Computed values

crystal, symmetry, theory, result, lab value
Cs2K4SbP, R-3m, r2SCAN+rVV10, theoretical density 3.33 g/cm³; cohesive energy 1.92 eV/atom, -
Lu2Mn2FeGaSi4, P4/mnc, r2SCAN meta-GGA, theoretical density 7.72 g/cm³; E_hull (compound itself excluded from the hull) 43 meV atom⁻¹; cohesive energy 4.65 eV/atom; electronic density of states at the Fermi level N(EF) 0.30 per eV per atom, -
KMn2F7, C2/c, r2SCAN+U, theoretical density 3.10 g/cm³; E_hull (compound itself excluded from the hull) 6 meV atom⁻¹, -
GaSe3S3Cl3, P-1, r2SCAN+D4, theoretical density 3.00 g/cm³, -
VSiF6, P312, r2SCAN+U, theoretical density 3.68 g/cm³; E_hull (compound itself excluded from the hull) 23 meV atom⁻¹, -
DyNiGe2, Immm, DFT (PBE), theoretical density 8.55 g/cm³; E_hull (compound itself excluded from the hull) -17 meV atom⁻¹; electronic density of states at the Fermi level N(EF) 0.40 per eV per atom, -
CaAgAs, P-62m, r2SCAN+rVV10, theoretical density 5.86 g/cm³; cohesive energy 3.72 eV/atom; electronic density of states at the Fermi level N(EF) 0.00 per eV per atom, -
T′-phase Nd2CuO4, -, r2SCAN+rVV10, theoretical density 7.30 g/cm³; E_hull (compound itself excluded from the hull) -19 meV atom⁻¹, density = 7.3 g/cm³ (tetragonal)
LiGeIrO4, Imma, r2SCAN meta-GGA, theoretical density 7.87 g/cm³; cohesive energy 4.89 eV/atom, -
SiAsH, R3c, r2SCAN+rVV10, theoretical density 3.15 g/cm³; E_hull (compound itself excluded from the hull) 95 meV atom⁻¹; cohesive energy 3.39 eV/atom, -
CsNiO2, P-1, r2SCAN+U, theoretical density 4.24 g/cm³; E_hull (compound itself excluded from the hull) 31 meV atom⁻¹, -
Rh2CoGa, Fm-3m, DFT (PBE), theoretical density 10.33 g/cm³; E_hull (compound itself excluded from the hull) 45 meV atom⁻¹; cohesive energy 5.06 eV/atom; electronic density of states at the Fermi level N(EF) 1.35 per eV per atom, -
Cs2RbAuF6, I4/mmm, r2SCAN+rVV10, theoretical density 5.14 g/cm³; E_hull (compound itself excluded from the hull) 35 meV atom⁻¹; cohesive energy 3.48 eV/atom, -
TlNiCl3, R-3m, r2SCAN+U+rVV10, theoretical density 5.34 g/cm³; E_hull (compound itself excluded from the hull) 7 meV atom⁻¹, -
AcAlCl6, Cc, r2SCAN+rVV10, theoretical density 2.75 g/cm³; E_hull (compound itself excluded from the hull) 107 meV atom⁻¹; cohesive energy 4.23 eV/atom, -
LuScS3, Pnma, r2SCAN meta-GGA, theoretical density 5.06 g/cm³; E_hull (compound itself excluded from the hull) 38 meV atom⁻¹; cohesive energy 5.67 eV/atom, -
RuI2F2, Cmmm, r2SCAN meta-GGA, theoretical density 5.22 g/cm³; E_hull (compound itself excluded from the hull) -39 meV atom⁻¹; cohesive energy 3.18 eV/atom, -
Mn3S4, C2/m, r2SCAN meta-GGA, theoretical density 3.85 g/cm³; E_hull (compound itself excluded from the hull) 34 meV atom⁻¹; cohesive energy 4.01 eV/atom; electronic density of states at the Fermi level N(EF) 0.40 per eV per atom, -
Cu5BrCl4, I-4, DFT (PBE), theoretical density 4.35 g/cm³; E_hull (compound itself excluded from the hull) 39 meV atom⁻¹; cohesive energy 2.84 eV/atom, -
Li3Fe5O9, P21, r2SCAN meta-GGA, theoretical density 3.65 g/cm³; E_hull (compound itself excluded from the hull) 51 meV atom⁻¹; cohesive energy 4.97 eV/atom, -
SrCu2O3, Cmmm, r2SCAN meta-GGA, theoretical density 5.51 g/cm³; E_hull (compound itself excluded from the hull) 5 meV atom⁻¹; cohesive energy 4.56 eV/atom, -
Ca3Mn2N2F4, Immm, r2SCAN meta-GGA, theoretical density 3.72 g/cm³; E_hull (compound itself excluded from the hull) 35 meV atom⁻¹; cohesive energy 4.99 eV/atom, -
Y3Ga5, Fdd2, DFT (PBE), theoretical density 5.66 g/cm³; E_hull (compound itself excluded from the hull) 117 meV atom⁻¹; cohesive energy 3.77 eV/atom; electronic density of states at the Fermi level N(EF) 0.73 per eV per atom, -
Zr3O, Cmmm, r2SCAN meta-GGA, theoretical density 6.76 g/cm³; cohesive energy 6.49 eV/atom; electronic density of states at the Fermi level N(EF) 0.441 per eV per atom, -
Fe2RuRh, Fm-3m, r2SCAN meta-GGA, theoretical density 9.76 g/cm³; E_hull (compound itself excluded from the hull) 55 meV atom⁻¹; cohesive energy 5.36 eV/atom; electronic density of states at the Fermi level N(EF) 0.34 per eV per atom, -
VCo3, P63/mmc, r2SCAN meta-GGA, theoretical density 8.71 g/cm³; E_hull (compound itself excluded from the hull) 35 meV atom⁻¹; cohesive energy 4.76 eV/atom; electronic density of states at the Fermi level N(EF) 0.73 per eV per atom, -
YCuPb, P63mc, DFT (PBE), theoretical density 8.71 g/cm³; E_hull (compound itself excluded from the hull) 14 meV atom⁻¹; cohesive energy 3.97 eV/atom; electronic density of states at the Fermi level N(EF) 0.15 per eV per atom, -
CsAgMnO3, Pbcm, r2SCAN+U, theoretical density 5.57 g/cm³; E_hull (compound itself excluded from the hull) 22 meV atom⁻¹, -
Ti2MoAl, Fm-3m, r2SCAN meta-GGA, theoretical density 5.72 g/cm³; cohesive energy 5.00 eV/atom; electronic density of states at the Fermi level N(EF) 0.736 per eV per atom, -
Hg3Ga6S11, P1, DFT (PBEsol), theoretical density 5.06 g/cm³, -
NpSe3, Pm-3n, r2SCAN+rVV10, theoretical density 9.49 g/cm³; E_hull (compound itself excluded from the hull) 48 meV atom⁻¹; cohesive energy 4.46 eV/atom; electronic density of states at the Fermi level N(EF) 0.22 per eV per atom, -
CrBrF2, I41/amd, r2SCAN+U, theoretical density 3.61 g/cm³; E_hull (compound itself excluded from the hull) 34 meV atom⁻¹, -